Q: What does a collision-limit estimate on ωB97M(2)//PBE0-D3(BJ) give for the gas-phase reaction MnCl → Mn + Cl (remark: not checked against measurements)?
A: The log10 of an upper bound on the high-pressure rate constant in s⁻¹ (200 °C) is -24.0, the log10 of an upper bound on the high-pressure rate constant in s⁻¹ (300 °C) is -17.3 and the log10 of an upper bound on the high-pressure rate constant in s⁻¹ (400 °C) is -12.6.

Q: What does a collision-limit estimate on PBE0-D3(BJ) give for the gas-phase reaction AlMe2(OSiMe3) → AlMe2 + OSiMe3 (remark: not checked against measurements)?
A: The log10 of an upper bound on the high-pressure rate constant in s⁻¹ (200 °C) is -41.0, the log10 of an upper bound on the high-pressure rate constant in s⁻¹ (300 °C) is -30.5 and the log10 of an upper bound on the high-pressure rate constant in s⁻¹ (400 °C) is -23.1.

Task: estimate the a collision-limit estimate on ωB97M-V//PBE0-D3(BJ) result for the gas-phase reaction TeCl(OtBu) → TeCl + OtBu (remark: not checked against measurements; spin-orbit coupling is treated only roughly).
Answer: log10 of an upper bound on the high-pressure rate constant in s⁻¹ (200 °C) -6.0, log10 of an upper bound on the high-pressure rate constant in s⁻¹ (300 °C) -1.7 and log10 of an upper bound on the high-pressure rate constant in s⁻¹ (400 °C) 1.3

Q: What does a collision-limit estimate on PBE0-D3(BJ) give for the gas-phase reaction MoO(OiPr)4 → MoO(OiPr)3 + OiPr (remark: not checked against measurements)?
A: The log10 of an upper bound on the high-pressure rate constant in s⁻¹ (200 °C) is -7.7, the log10 of an upper bound on the high-pressure rate constant in s⁻¹ (300 °C) is -2.6 and the log10 of an upper bound on the high-pressure rate constant in s⁻¹ (400 °C) is 0.9.

Task: estimate the a collision-limit estimate on ωB97M(2)//PBE0-D3(BJ) result for the gas-phase reaction [Sn(OiPr)4]2 → 2 Sn(OiPr)4 (remark: not checked against measurements).
Answer: log10 of an upper bound on the high-pressure rate constant in s⁻¹ (200 °C) 4.8, log10 of an upper bound on the high-pressure rate constant in s⁻¹ (300 °C) 7.5 and log10 of an upper bound on the high-pressure rate constant in s⁻¹ (400 °C) 9.4

Q: What does a collision-limit estimate on ωB97M(2)//PBE0-D3(BJ) give for the gas-phase reaction GaMe(OMe)2 → GaMe(OMe) + OMe (remark: not checked against measurements)?
A: The log10 of an upper bound on the high-pressure rate constant in s⁻¹ (200 °C) is -23.2, the log10 of an upper bound on the high-pressure rate constant in s⁻¹ (300 °C) is -15.9 and the log10 of an upper bound on the high-pressure rate constant in s⁻¹ (400 °C) is -10.7.

Q: What does a collision-limit estimate on PBE0-D3(BJ) give for the gas-phase reaction InEt2 → InEt + Et (remark: not checked against measurements)?
A: The log10 of an upper bound on the high-pressure rate constant in s⁻¹ (200 °C) is 8.3, the log10 of an upper bound on the high-pressure rate constant in s⁻¹ (300 °C) is 10.2 and the log10 of an upper bound on the high-pressure rate constant in s⁻¹ (400 °C) is 11.4.

Task: estimate the a collision-limit estimate on ωB97M-V//PBE0-D3(BJ) result for the gas-phase reaction TiEt4 → TiEt3 + Et (remark: not checked against measurements).
Answer: log10 of an upper bound on the high-pressure rate constant in s⁻¹ (200 °C) -7.6, log10 of an upper bound on the high-pressure rate constant in s⁻¹ (300 °C) -2.9 and log10 of an upper bound on the high-pressure rate constant in s⁻¹ (400 °C) 0.4

Task: estimate the a collision-limit estimate on ωB97M-V//PBE0-D3(BJ) result for the gas-phase reaction La(nacnac)3 → La(nacnac)2 + nacnac (nacnac: N,N'-dimethyl-2,4-pentanediiminato) (remark: not checked against measurements; the functionals disagree widely).
Answer: log10 of an upper bound on the high-pressure rate constant in s⁻¹ (200 °C) -30.2, log10 of an upper bound on the high-pressure rate constant in s⁻¹ (300 °C) -21.2 and log10 of an upper bound on the high-pressure rate constant in s⁻¹ (400 °C) -14.9

Task: estimate the a collision-limit estimate on ωB97M(2)//PBE0-D3(BJ) result for the gas-phase reaction [CdBr2]2 → 2 CdBr2 (remark: not checked against measurements).
Answer: log10 of an upper bound on the high-pressure rate constant in s⁻¹ (200 °C) 6.4, log10 of an upper bound on the high-pressure rate constant in s⁻¹ (300 °C) 8.1 and log10 of an upper bound on the high-pressure rate constant in s⁻¹ (400 °C) 9.4

Q: What does a collision-limit estimate on PBE0-D3(BJ) give for the gas-phase reaction MnCp(CO)2(PEt3) → MnCp(CO)(PEt3) + CO (remark: not checked against measurements; the functionals disagree widely)?
A: The log10 of an upper bound on the high-pressure rate constant in s⁻¹ (200 °C) is -1.6, the log10 of an upper bound on the high-pressure rate constant in s⁻¹ (300 °C) is 2.1 and the log10 of an upper bound on the high-pressure rate constant in s⁻¹ (400 °C) is 4.7.

Q: What does a collision-limit estimate on r²SCAN-D4//PBE0-D3(BJ) give for the gas-phase reaction Ta(OH)2 → Ta(OH) + OH (remark: not checked against measurements; a ground state's spin is unsure; spin-orbit coupling is treated only roughly)?
A: The log10 of an upper bound on the high-pressure rate constant in s⁻¹ (200 °C) is -46.5, the log10 of an upper bound on the high-pressure rate constant in s⁻¹ (300 °C) is -35.4 and the log10 of an upper bound on the high-pressure rate constant in s⁻¹ (400 °C) is -27.6.

Q: What does a collision-limit estimate on ωB97M-V//PBE0-D3(BJ) give for the gas-phase reaction Mo(thd)3 → Mo(thd)2 + thd (thd: 2,2,6,6-tetramethyl-3,5-heptanedionato) (remark: not checked against measurements)?
A: The log10 of an upper bound on the high-pressure rate constant in s⁻¹ (200 °C) is -25.5, the log10 of an upper bound on the high-pressure rate constant in s⁻¹ (300 °C) is -17.2 and the log10 of an upper bound on the high-pressure rate constant in s⁻¹ (400 °C) is -11.4.

Task: estimate the a collision-limit estimate on CCSD(T)//PBE0-D3(BJ) result for the gas-phase reaction Fe(CO)4 → Fe(CO)3 + CO (remark: not checked against measurements; a ground state's spin is unsure; a large T1 diagnostic).
Answer: log10 of an upper bound on the high-pressure rate constant in s⁻¹ (200 °C) 0.8, log10 of an upper bound on the high-pressure rate constant in s⁻¹ (300 °C) 3.8 and log10 of an upper bound on the high-pressure rate constant in s⁻¹ (400 °C) 5.9

Task: estimate the a collision-limit estimate on ωB97M-V//PBE0-D3(BJ) result for the gas-phase reaction [InCl2(OMe)]2 → 2 InCl2(OMe) (remark: not checked against measurements).
Answer: log10 of an upper bound on the high-pressure rate constant in s⁻¹ (200 °C) -6.1, log10 of an upper bound on the high-pressure rate constant in s⁻¹ (300 °C) -1.4 and log10 of an upper bound on the high-pressure rate constant in s⁻¹ (400 °C) 1.8

Q: What does a collision-limit estimate on ωB97M(2)//PBE0-D3(BJ) give for the gas-phase reaction Ga(hfac)3 → Ga(hfac)2 + hfac (hfac: hexafluoroacetylacetonato) (remark: not checked against measurements)?
A: The log10 of an upper bound on the high-pressure rate constant in s⁻¹ (200 °C) is -23.2, the log10 of an upper bound on the high-pressure rate constant in s⁻¹ (300 °C) is -15.4 and the log10 of an upper bound on the high-pressure rate constant in s⁻¹ (400 °C) is -9.8.

Q: What does a collision-limit estimate on r²SCAN-D4//PBE0-D3(BJ) give for the gas-phase reaction CoCp(CO)(OH2) → CoCp(CO) + H2O (remark: not checked against measurements; a ground state's spin is unsure)?
A: The log10 of an upper bound on the high-pressure rate constant in s⁻¹ (200 °C) is 12.9.

Task: estimate the a collision-limit estimate on ωB97M-V//PBE0-D3(BJ) result for the gas-phase reaction Nb(NtBu)Cl3 → Nb(NtBu)Cl2 + Cl (remark: not checked against measurements).
Answer: log10 of an upper bound on the high-pressure rate constant in s⁻¹ (200 °C) -30.1, log10 of an upper bound on the high-pressure rate constant in s⁻¹ (300 °C) -21.6 and log10 of an upper bound on the high-pressure rate constant in s⁻¹ (400 °C) -15.7

Task: estimate the a collision-limit estimate on ωB97M-V//PBE0-D3(BJ) result for the gas-phase reaction ZnCl(SMe) → ZnCl + SMe (remark: not checked against measurements).
Answer: log10 of an upper bound on the high-pressure rate constant in s⁻¹ (200 °C) -17.5, log10 of an upper bound on the high-pressure rate constant in s⁻¹ (300 °C) -11.4 and log10 of an upper bound on the high-pressure rate constant in s⁻¹ (400 °C) -7.1

Q: What does a collision-limit estimate on r²SCAN-D4//PBE0-D3(BJ) give for the gas-phase reaction CBr3 → CBr2 + Br (remark: not checked against measurements; the program warned about an electronic state)?
A: The log10 of an upper bound on the high-pressure rate constant in s⁻¹ (200 °C) is -10.0, the log10 of an upper bound on the high-pressure rate constant in s⁻¹ (300 °C) is -5.5 and the log10 of an upper bound on the high-pressure rate constant in s⁻¹ (400 °C) is -2.3.

Task: estimate the a collision-limit estimate on ωB97M-V//PBE0-D3(BJ) result for the gas-phase reaction Cr(CO)5(OH2) → Cr(CO)4(OH2) + CO (remark: not checked against measurements; a structure keeps a stray imaginary mode).
Answer: log10 of an upper bound on the high-pressure rate constant in s⁻¹ (200 °C) 3.9, log10 of an upper bound on the high-pressure rate constant in s⁻¹ (300 °C) 6.3 and log10 of an upper bound on the high-pressure rate constant in s⁻¹ (400 °C) 8.0

Task: estimate the a collision-limit estimate on CCSD(T)//PBE0-D3(BJ) result for the gas-phase reaction Ge2H6 → GeH3 + GeH3 (remark: not checked against measurements).
Answer: log10 of an upper bound on the high-pressure rate constant in s⁻¹ (200 °C) -14.5, log10 of an upper bound on the high-pressure rate constant in s⁻¹ (300 °C) -8.9 and log10 of an upper bound on the high-pressure rate constant in s⁻¹ (400 °C) -5.0

Q: What does a collision-limit estimate on ωB97M-V//PBE0-D3(BJ) give for the gas-phase reaction Ni(CO)3(thf) → Ni(CO)3 + THF (thf: tetrahydrofuran) (remark: not checked against measurements; at the collision or kT/h limit)?
A: The log10 of an upper bound on the high-pressure rate constant in s⁻¹ (200 °C) is 13.0, the log10 of an upper bound on the high-pressure rate constant in s⁻¹ (300 °C) is 13.1 and the log10 of an upper bound on the high-pressure rate constant in s⁻¹ (400 °C) is 13.1.

Q: What does a collision-limit estimate on PBE0-D3(BJ) give for the gas-phase reaction [BH2(NEt2)]2 → 2 BH2(NEt2) (remark: not checked against measurements)?
A: The log10 of an upper bound on the high-pressure rate constant in s⁻¹ (200 °C) is 11.2 and the log10 of an upper bound on the high-pressure rate constant in s⁻¹ (300 °C) is 12.9.

Task: estimate the a collision-limit estimate on ωB97M-V//PBE0-D3(BJ) result for the gas-phase reaction ReCp(CO)2(PF3) → ReCp(CO)2 + PF3 (remark: not checked against measurements).
Answer: log10 of an upper bound on the high-pressure rate constant in s⁻¹ (200 °C) -12.0, log10 of an upper bound on the high-pressure rate constant in s⁻¹ (300 °C) -6.6 and log10 of an upper bound on the high-pressure rate constant in s⁻¹ (400 °C) -2.8

Task: estimate the a collision-limit estimate on CCSD(T)//PBE0-D3(BJ) result for the gas-phase reaction Sn(SiMe3)Cl3 → SnCl3 + SiMe3 (remark: not checked against measurements).
Answer: log10 of an upper bound on the high-pressure rate constant in s⁻¹ (200 °C) -14.8, log10 of an upper bound on the high-pressure rate constant in s⁻¹ (300 °C) -8.9 and log10 of an upper bound on the high-pressure rate constant in s⁻¹ (400 °C) -4.7

Q: What does a collision-limit estimate on ωB97M(2)//PBE0-D3(BJ) give for the gas-phase reaction RhCp(CO)(py) → RhCp(CO) + pyridine (py: pyridine) (remark: not checked against measurements; a ground state's spin is unsure)?
A: The log10 of an upper bound on the high-pressure rate constant in s⁻¹ (200 °C) is 0.8, the log10 of an upper bound on the high-pressure rate constant in s⁻¹ (300 °C) is 3.9 and the log10 of an upper bound on the high-pressure rate constant in s⁻¹ (400 °C) is 6.1.

Task: estimate the a collision-limit estimate on ωB97M(2)//PBE0-D3(BJ) result for the gas-phase reaction B(NH2)(NMe2)2 → B(NH2)(NMe2) + NMe2 (remark: not checked against measurements).
Answer: log10 of an upper bound on the high-pressure rate constant in s⁻¹ (200 °C) -30.6, log10 of an upper bound on the high-pressure rate constant in s⁻¹ (300 °C) -21.7 and log10 of an upper bound on the high-pressure rate constant in s⁻¹ (400 °C) -15.5

Q: What does a collision-limit estimate on ωB97M(2)//PBE0-D3(BJ) give for the gas-phase reaction BiMe2(SiMe3) → BiMe2 + SiMe3 (remark: not checked against measurements)?
A: The log10 of an upper bound on the high-pressure rate constant in s⁻¹ (200 °C) is -6.9, the log10 of an upper bound on the high-pressure rate constant in s⁻¹ (300 °C) is -2.4 and the log10 of an upper bound on the high-pressure rate constant in s⁻¹ (400 °C) is 0.7.

Task: estimate the a collision-limit estimate on PBE0-D3(BJ) result for the gas-phase reaction Mn(EtCp)2 → Mn(EtCp) + EtCp (remark: not checked against measurements; the functionals disagree widely; a ground state's spin is unsure).
Answer: log10 of an upper bound on the high-pressure rate constant in s⁻¹ (200 °C) -5.4, log10 of an upper bound on the high-pressure rate constant in s⁻¹ (300 °C) -0.6 and log10 of an upper bound on the high-pressure rate constant in s⁻¹ (400 °C) 2.8

Q: What does a collision-limit estimate on CCSD(T)//PBE0-D3(BJ) give for the gas-phase reaction SnMe3Et → SnMe2Et + Me (remark: not checked against measurements)?
A: The log10 of an upper bound on the high-pressure rate constant in s⁻¹ (200 °C) is -14.1, the log10 of an upper bound on the high-pressure rate constant in s⁻¹ (300 °C) is -8.4 and the log10 of an upper bound on the high-pressure rate constant in s⁻¹ (400 °C) is -4.5.

Task: estimate the a collision-limit estimate on ωB97M-V//PBE0-D3(BJ) result for the gas-phase reaction [Al(nPr)3]2 → 2 Al(nPr)3 (remark: not checked against measurements).
Answer: log10 of an upper bound on the high-pressure rate constant in s⁻¹ (200 °C) 10.3, log10 of an upper bound on the high-pressure rate constant in s⁻¹ (300 °C) 11.9 and log10 of an upper bound on the high-pressure rate constant in s⁻¹ (400 °C) 13.0